Relaxed structures from a DFT study of interstitial H at the As core of the perfect 60° dislocation in GaAs (F-43m)

They can include metastable forms and reference structures, such as a clean host or a free molecule. Learned potentials proposed many of the starting structures, and made any amorphous part.

The defect in the dipole's cell (As288Ga288H, charge -1), relaxed in r2SCAN:
577
Lattice="18.9511 -19.7375 -0.8986 22.6495 19.7375 0.508 0 0 16.0337" pbc="T T T"
As 24.821 -0.431 -0.23
As 11.226 -0.822 -0.072
As 23.016 -3.708 0.006
Ga 18.346 -2.876 -0.003
Ga 25.324 -2.869 0.006
Ga 23.183 -6.17 0.138
As 16.108 -3.755 0.084
As 20.643 -16.857 0.205
Ga 23.017 -16.021 0.205
As 23.187 -13.557 0.232
As 25.606 -10.274 0.228
Ga 20.927 -9.451 0.218
As 20.874 -6.991 0.159
As 27.959 -6.919 0.203
Ga 16.269 -6.2 0.222
As 30.343 -3.435 0.179
Ga 16.122 -16.036 0.263
As 16.277 -13.581 0.323
Ga 25.55 -12.762 0.252
Ga 18.578 -12.739 0.262
As 18.623 -10.283 0.263
Ga 27.952 -9.435 0.272
Ga 30.301 -5.983 0.281
Ga 14.069 -9.49 0.383
As 14.013 -7.065 0.385
Ga 11.648 -3.198 0.393
As 11.784 -10.294 0.509
Ga 32.878 -2.738 0.498
Ga 9.462 -6.397 0.618
As 7.15 -7.061 0.724
As 9.434 -4.009 0.742
As 40.433 -0.434 0.659
As 33.52 -0.318 0.724
Ga 35.922 0.442 0.677
As 36.466 2.867 0.832
Ga 5.165 -2.858 0.878
Ga 1.195 0.446 1.045
Ga 32.135 3.961 1.009
Ga 34.442 7.035 0.959
As 5.702 -0.434 1.069
Ga 8.098 0.366 1.117
As 8.816 2.756 1.141
As 32.129 6.353 1.062
As 29.898 3.111 1.162
Ga 29.809 10.268 1.165
H 10.935 -0.281 1.314
Ga 11.361 3.483 1.316
As 11.316 6.018 1.262
Ga 13.657 6.935 1.344
Ga 27.56 7.074 1.251
As 13.66 9.451 1.283
As 27.517 9.494 1.264
Ga 25.327 13.591 1.344
Ga 25.452 3.74 1.413
As 18.411 6.155 1.418
As 25.313 6.187 1.357
Ga 20.717 6.985 1.411
As 20.671 9.445 1.383
Ga 16.005 10.277 1.357
Ga 22.974 10.283 1.356
As 23.026 12.74 1.383
As 16.066 12.762 1.359
Ga 18.424 13.56 1.401
As 25.5 16.044 1.42
As 16.266 2.845 1.484
As 23.215 2.86 1.51
Ga 18.572 3.692 1.505
As 18.625 16.023 1.459
Ga 20.994 16.867 1.469
As 14.437 -0.526 1.583
Ga 16.686 0.4 1.67
Ga 23.622 0.42 1.734
As 21.364 -0.44 1.751
As 28.274 -0.356 1.775
As 19.521 -3.715 2.023
Ga 21.8 -2.88 1.982
Ga 30.281 0.885 2.035
As 26.606 -3.654 2.053
Ga 14.942 -2.933 2.064
Ga 28.955 -2.764 2.118
Ga 19.533 -16.021 2.218
Ga 22.037 -12.732 2.238
As 22.092 -10.267 2.225
Ga 24.423 -9.451 2.223
As 17.421 -7.013 2.226
As 24.389 -6.977 2.157
Ga 19.701 -6.17 2.155
Ga 26.717 -6.132 2.183
As 17.201 -16.882 2.254
As 19.708 -13.562 2.258
Ga 15.179 -12.735 2.342
As 29.12 -10.312 2.297
Ga 17.483 -9.461 2.273
As 31.478 -6.884 2.314
As 15.199 -10.299 2.371
Ga 12.871 -6.281 2.409
As 12.761 -3.858 2.412
Ga 10.638 -9.529 2.537
Ga 33.855 -6.117 2.459
As 34.022 -3.637 2.507
As 10.611 -7.127 2.596
Ga 36.453 -2.862 2.571
As 36.983 -0.432 2.671
Ga 39.356 0.421 2.672
Ga 6.068 -6.213 2.755
Ga 8.448 -3.103 2.802
Ga 32.574 0.717 2.768
As 6.15 -3.78 2.856
Ga 35.46 3.781 2.858
As 35.539 6.206 2.941
As 2.273 -0.412 3.042
As 33.17 3.078 2.98
As 9.028 -0.735 3.111
Ga 4.644 0.446 3.08
As 5.2 2.869 3.104
Ga 7.642 3.63 3.147
Ga 30.994 7.111 3.091
As 30.963 9.514 3.147
Ga 28.766 3.905 3.181
As 7.758 6.117 3.163
As 28.715 6.315 3.239
Ga 10.137 6.903 3.248
As 12.684 2.721 3.342
Ga 12.49 10.329 3.268
Ga 26.392 10.306 3.284
As 26.421 12.743 3.331
As 26.6 2.914 3.422
Ga 15.004 3.651 3.449
As 14.884 6.13 3.37
As 21.886 6.16 3.42
Ga 17.213 6.972 3.41
Ga 24.164 7.007 3.366
As 17.183 9.446 3.369
As 24.112 9.457 3.352
Ga 19.511 10.267 3.387
As 19.573 12.731 3.402
Ga 21.899 13.567 3.398
Ga 24.428 16.893 3.442
Ga 13.165 0.264 3.488
As 19.774 2.86 3.532
Ga 22.048 3.704 3.501
As 22.097 16.025 3.461
As 17.896 -0.442 3.722
Ga 20.162 0.413 3.715
Ga 27.048 0.496 3.73
As 24.821 -0.43 3.778
As 23.016 -3.707 4.015
Ga 18.339 -2.877 4.004
Ga 25.324 -2.869 4.015
Ga 23.183 -6.17 4.146
As 16.099 -3.749 4.093
As 20.643 -16.858 4.213
Ga 23.018 -16.022 4.215
As 23.187 -13.557 4.241
As 25.606 -10.274 4.237
Ga 20.927 -9.451 4.227
As 20.874 -6.99 4.168
As 27.958 -6.918 4.213
Ga 16.268 -6.193 4.229
As 30.343 -3.435 4.188
Ga 16.122 -16.035 4.272
As 16.277 -13.581 4.331
Ga 25.55 -12.762 4.263
Ga 18.578 -12.739 4.271
As 18.623 -10.283 4.272
Ga 27.952 -9.433 4.282
Ga 30.301 -5.982 4.29
Ga 14.068 -9.487 4.39
As 14.013 -7.063 4.395
Ga 11.634 -3.015 4.429
As 11.135 -0.64 4.393
As 11.784 -10.293 4.518
Ga 32.878 -2.737 4.507
Ga 9.47 -6.377 4.629
As 7.159 -7.051 4.734
As 40.434 -0.434 4.667
As 33.519 -0.317 4.733
Ga 35.922 0.442 4.685
As 9.468 -3.992 4.756
As 36.466 2.867 4.841
Ga 5.162 -2.855 4.888
Ga 32.135 3.962 5.017
Ga 34.442 7.036 4.967
As 5.706 -0.44 5.081
Ga 1.198 0.445 5.054
Ga 8.121 0.35 5.093
As 8.82 2.751 5.148
As 32.129 6.354 5.071
As 29.898 3.112 5.17
Ga 29.812 10.277 5.174
Ga 11.359 3.465 5.305
As 11.317 6.01 5.27
Ga 27.562 7.077 5.26
As 13.66 9.45 5.291
As 27.52 9.498 5.273
Ga 25.452 3.742 5.422
As 18.41 6.155 5.426
As 25.315 6.188 5.366
Ga 13.653 6.933 5.352
Ga 20.716 6.984 5.42
As 20.671 9.445 5.391
Ga 16.004 10.276 5.365
Ga 22.974 10.283 5.365
As 23.026 12.739 5.392
As 16.065 12.762 5.367
Ga 18.423 13.56 5.409
Ga 25.327 13.591 5.353
As 25.499 16.043 5.429
As 16.262 2.842 5.491
As 23.216 2.861 5.519
Ga 18.566 3.691 5.513
As 18.625 16.023 5.467
Ga 20.994 16.867 5.477
As 14.452 -0.533 5.579
Ga 16.685 0.398 5.684
Ga 23.62 0.42 5.741
As 21.361 -0.439 5.758
As 28.274 -0.356 5.783
As 19.519 -3.714 6.029
Ga 21.797 -2.879 5.99
Ga 30.281 0.885 6.044
As 26.606 -3.654 6.061
Ga 14.933 -2.927 6.082
Ga 28.955 -2.764 6.127
Ga 19.533 -16.021 6.226
Ga 22.037 -12.732 6.246
As 22.092 -10.267 6.233
Ga 24.423 -9.451 6.231
As 17.42 -7.011 6.233
As 24.389 -6.976 6.166
Ga 19.699 -6.169 6.163
Ga 26.717 -6.132 6.192
As 17.201 -16.883 6.261
As 19.708 -13.562 6.267
Ga 15.179 -12.734 6.349
As 29.12 -10.314 6.305
Ga 17.482 -9.459 6.28
As 31.478 -6.884 6.323
As 15.199 -10.298 6.378
Ga 12.868 -6.268 6.414
As 12.751 -3.853 6.401
Ga 10.637 -9.526 6.545
Ga 33.855 -6.117 6.467
As 34.022 -3.638 6.515
As 10.612 -7.126 6.604
Ga 36.452 -2.862 6.579
As 36.984 -0.433 6.679
Ga 39.356 0.42 6.68
Ga 6.07 -6.208 6.763
Ga 8.454 -3.092 6.802
Ga 32.574 0.718 6.777
As 6.155 -3.776 6.864
Ga 35.46 3.781 6.866
As 35.539 6.207 6.949
As 33.17 3.078 6.989
As 9.049 -0.728 7.104
As 2.272 -0.413 7.052
Ga 4.645 0.441 7.084
As 5.2 2.865 7.112
Ga 7.644 3.625 7.15
Ga 30.994 7.112 7.1
Ga 28.766 3.906 7.189
As 7.759 6.114 7.172
As 28.715 6.315 7.247
As 30.964 9.515 7.155
As 12.676 2.713 7.339
Ga 10.138 6.899 7.252
Ga 12.489 10.328 7.276
Ga 26.392 10.308 7.293
As 26.422 12.744 7.339
As 26.601 2.914 7.431
As 14.882 6.127 7.377
As 21.885 6.16 7.428
Ga 17.21 6.97 7.417
Ga 24.164 7.007 7.375
As 17.182 9.445 7.377
As 24.113 9.457 7.361
Ga 19.51 10.266 7.396
As 19.572 12.73 7.41
Ga 21.898 13.567 7.406
Ga 24.427 16.893 7.45
Ga 13.148 0.251 7.462
As 19.772 2.859 7.54
Ga 14.994 3.645 7.453
Ga 22.047 3.704 7.509
As 22.096 16.025 7.47
As 17.899 -0.442 7.733
Ga 20.162 0.414 7.725
Ga 27.048 0.496 7.737
As 24.82 -0.43 7.786
As 23.015 -3.707 8.022
Ga 18.338 -2.876 8.013
Ga 25.323 -2.868 8.023
As 16.101 -3.75 8.102
As 20.642 -16.858 8.221
Ga 23.018 -16.023 8.22
As 23.187 -13.558 8.249
As 25.606 -10.275 8.245
Ga 20.927 -9.45 8.235
As 20.873 -6.99 8.175
As 27.958 -6.919 8.221
Ga 16.267 -6.192 8.238
Ga 23.182 -6.169 8.154
As 30.344 -3.435 8.196
Ga 16.123 -16.036 8.279
As 16.277 -13.582 8.338
Ga 25.55 -12.763 8.269
Ga 18.578 -12.738 8.278
As 18.622 -10.282 8.279
Ga 27.952 -9.434 8.29
Ga 30.301 -5.982 8.298
Ga 14.067 -9.486 8.396
As 14.012 -7.062 8.398
Ga 11.643 -3.02 8.426
As 11.138 -0.647 8.406
As 11.784 -10.293 8.525
Ga 32.878 -2.737 8.515
Ga 9.47 -6.373 8.635
As 7.159 -7.052 8.741
As 40.432 -0.435 8.675
As 33.52 -0.318 8.741
Ga 35.923 0.442 8.693
As 9.47 -3.99 8.758
As 36.467 2.867 8.849
Ga 5.161 -2.855 8.892
Ga 32.135 3.962 9.025
Ga 34.442 7.036 8.976
As 5.707 -0.441 9.088
Ga 8.126 0.339 9.081
Ga 1.195 0.445 9.06
As 32.129 6.354 9.079
As 8.818 2.745 9.155
As 29.898 3.112 9.178
Ga 29.812 10.277 9.182
Ga 11.354 3.46 9.301
As 11.316 6.006 9.276
Ga 27.562 7.077 9.268
As 13.659 9.448 9.299
As 27.52 9.498 9.281
Ga 25.452 3.742 9.43
As 18.409 6.153 9.434
As 25.314 6.188 9.374
Ga 13.652 6.931 9.357
Ga 20.714 6.984 9.428
As 20.67 9.444 9.399
Ga 16.003 10.275 9.373
Ga 22.973 10.282 9.373
As 23.025 12.739 9.4
As 16.065 12.761 9.375
Ga 18.422 13.56 9.417
Ga 25.326 13.591 9.36
As 25.498 16.042 9.437
As 16.259 2.839 9.496
As 23.215 2.861 9.527
Ga 18.562 3.689 9.52
As 18.624 16.022 9.475
Ga 20.992 16.867 9.485
As 14.445 -0.537 9.581
Ga 16.677 0.394 9.69
Ga 23.622 0.42 9.75
As 21.365 -0.439 9.767
As 28.273 -0.356 9.791
As 19.519 -3.715 10.038
Ga 21.798 -2.879 9.999
As 26.606 -3.654 10.069
Ga 14.934 -2.924 10.089
Ga 28.955 -2.764 10.135
Ga 30.281 0.885 10.051
Ga 19.533 -16.021 10.234
As 22.091 -10.267 10.241
Ga 24.422 -9.451 10.239
As 17.42 -7.01 10.242
As 24.389 -6.977 10.174
Ga 19.7 -6.169 10.172
Ga 26.717 -6.132 10.2
As 17.201 -16.882 10.27
As 19.708 -13.562 10.275
Ga 22.036 -12.732 10.254
As 29.12 -10.316 10.313
Ga 17.482 -9.458 10.289
As 31.478 -6.884 10.331
Ga 15.18 -12.737 10.356
As 15.2 -10.302 10.383
Ga 12.87 -6.277 10.419
As 12.756 -3.864 10.4
Ga 33.855 -6.117 10.475
As 34.022 -3.638 10.524
Ga 10.637 -9.528 10.553
As 10.612 -7.128 10.61
Ga 36.452 -2.862 10.587
As 36.983 -0.432 10.688
Ga 39.356 0.42 10.689
Ga 6.068 -6.211 10.769
Ga 8.451 -3.098 10.801
Ga 32.573 0.717 10.784
As 6.152 -3.779 10.869
Ga 35.46 3.78 10.874
As 33.17 3.077 10.997
As 35.539 6.206 10.957
As 9.044 -0.733 11.109
As 2.268 -0.413 11.059
Ga 4.638 0.441 11.084
As 5.198 2.865 11.12
Ga 30.994 7.111 11.108
Ga 7.641 3.624 11.151
Ga 28.766 3.905 11.198
As 7.758 6.113 11.179
As 30.963 9.514 11.163
As 12.675 2.714 11.342
As 28.715 6.314 11.255
Ga 10.137 6.897 11.258
Ga 12.489 10.328 11.283
Ga 26.391 10.307 11.3
As 26.421 12.743 11.347
As 26.6 2.913 11.439
As 14.881 6.125 11.384
As 21.885 6.16 11.436
Ga 17.21 6.969 11.425
Ga 24.164 7.007 11.382
As 17.182 9.444 11.385
As 24.112 9.457 11.369
Ga 19.509 10.265 11.404
As 19.571 12.73 11.418
Ga 21.897 13.566 11.414
Ga 13.143 0.255 11.458
As 19.772 2.859 11.547
Ga 14.996 3.644 11.459
Ga 22.047 3.704 11.517
As 22.094 16.024 11.478
Ga 24.425 16.892 11.456
As 17.905 -0.444 11.734
Ga 20.166 0.414 11.733
Ga 27.048 0.495 11.746
As 24.821 -0.43 11.795
As 23.016 -3.707 12.031
Ga 18.339 -2.878 12.022
Ga 25.324 -2.869 12.031
As 16.099 -3.747 12.113
As 20.642 -16.858 12.23
Ga 23.017 -16.021 12.226
Ga 20.927 -9.451 12.243
As 20.873 -6.99 12.184
As 27.958 -6.92 12.229
Ga 16.268 -6.192 12.247
Ga 23.182 -6.17 12.163
As 30.344 -3.435 12.204
Ga 16.122 -16.035 12.288
As 16.276 -13.581 12.347
As 23.187 -13.557 12.257
Ga 25.55 -12.763 12.277
Ga 18.578 -12.739 12.287
As 18.622 -10.283 12.288
As 25.606 -10.275 12.253
Ga 27.952 -9.435 12.297
Ga 30.301 -5.983 12.306
Ga 14.071 -9.497 12.402
As 14.019 -7.076 12.397
Ga 11.646 -3.035 12.415
As 11.137 -0.662 12.399
As 11.784 -10.295 12.533
Ga 32.878 -2.738 12.524
Ga 9.469 -6.382 12.642
As 7.157 -7.054 12.748
As 40.433 -0.435 12.684
As 33.519 -0.318 12.749
Ga 35.922 0.442 12.702
As 9.471 -3.996 12.758
Ga 5.156 -2.859 12.895
As 36.466 2.867 12.857
Ga 32.135 3.961 13.033
Ga 34.441 7.034 12.984
As 5.694 -0.442 13.093
Ga 8.105 0.346 13.064
Ga 1.196 0.445 13.07
As 32.129 6.352 13.087
As 8.812 2.743 13.162
As 29.898 3.111 13.187
Ga 29.811 10.274 13.189
Ga 11.346 3.457 13.298
As 11.317 6.005 13.284
Ga 27.561 7.076 13.276
As 13.659 9.449 13.307
As 27.519 9.496 13.289
Ga 25.452 3.741 13.438
As 18.409 6.153 13.442
As 25.314 6.188 13.382
Ga 13.653 6.932 13.364
Ga 20.715 6.983 13.436
As 20.67 9.444 13.407
Ga 16.004 10.275 13.381
Ga 22.973 10.282 13.381
As 23.024 12.738 13.408
As 16.065 12.761 13.384
Ga 18.423 13.56 13.426
Ga 25.325 13.589 13.367
As 25.494 16.041 13.444
As 16.261 2.838 13.503
As 23.215 2.861 13.535
Ga 18.565 3.689 13.528
As 18.624 16.022 13.484
Ga 20.993 16.867 13.494
As 14.454 -0.535 13.584
Ga 16.693 0.391 13.691
As 21.364 -0.439 13.777
As 28.274 -0.357 13.8
Ga 23.621 0.42 13.759
As 19.521 -3.715 14.046
Ga 21.799 -2.88 14.007
As 26.606 -3.654 14.078
Ga 14.941 -2.925 14.107
Ga 28.955 -2.765 14.143
Ga 30.281 0.884 14.061
Ga 19.533 -16.021 14.243
As 22.092 -10.267 14.25
Ga 24.423 -9.451 14.247
As 17.421 -7.012 14.25
As 24.389 -6.977 14.182
Ga 19.7 -6.17 14.181
Ga 26.717 -6.132 14.208
As 17.201 -16.882 14.279
As 19.708 -13.562 14.283
Ga 22.037 -12.732 14.262
As 29.12 -10.315 14.321
Ga 17.482 -9.461 14.297
As 31.478 -6.885 14.339
Ga 15.179 -12.735 14.367
As 15.199 -10.299 14.396
Ga 12.877 -6.308 14.417
As 12.767 -3.897 14.383
Ga 33.855 -6.117 14.484
As 34.022 -3.638 14.532
Ga 10.636 -9.534 14.561
As 10.61 -7.133 14.618
Ga 36.453 -2.862 14.596
As 36.983 -0.432 14.696
Ga 39.355 0.421 14.697
Ga 6.064 -6.22 14.776
Ga 8.439 -3.132 14.797
Ga 32.574 0.717 14.794
As 6.138 -3.786 14.876
Ga 35.46 3.78 14.883
As 33.17 3.078 15.006
As 35.538 6.206 14.966
As 8.929 -0.733 15.132
As 2.27 -0.412 15.069
Ga 4.639 0.447 15.094
As 5.197 2.869 15.128
Ga 30.993 7.108 15.116
Ga 7.639 3.624 15.161
Ga 28.765 3.904 15.206
As 7.758 6.113 15.187
As 30.962 9.511 15.171
As 28.714 6.313 15.264
Ga 10.136 6.897 15.264
Ga 12.489 10.328 15.292
Ga 26.39 10.304 15.309
As 12.68 2.763 15.369
As 26.6 2.913 15.447
As 14.886 6.137 15.393
As 21.885 6.16 15.444
Ga 17.217 6.974 15.434
Ga 24.163 7.006 15.391
As 17.184 9.448 15.394
As 24.111 9.455 15.377
Ga 19.511 10.267 15.412
As 19.572 12.731 15.427
As 26.417 12.74 15.355
Ga 21.899 13.567 15.423
Ga 13.318 0.38 15.502
Ga 15.021 3.663 15.473
Ga 22.048 3.703 15.525
As 22.096 16.025 15.487
Ga 24.427 16.893 15.466
As 19.773 2.859 15.555
As 17.901 -0.443 15.747
Ga 20.165 0.414 15.743
Ga 27.048 0.495 15.754
